DFT results

dielectric-dependent PBE0 gives amorphous Hf0.8Al0.2O1.9 on monolayer MoSe2 (remark: a learned potential made the glass; this method failed its lab check) a computed insulator gap of 6.390 eV.